| crystal | symmetry | system | method | mean transverse strain [%] |
|---|---|---|---|---|
| AlB2-type HfB2 | P6/mmm | -1.5% uniaxial strain along [0001] | DFT (PBEsol) | 0.303 |
| ordered Hg0.5Zn0.5S | P3m1, #156 | -0.8% uniaxial strain along [0001] | DFT (PBE) | 0.248 |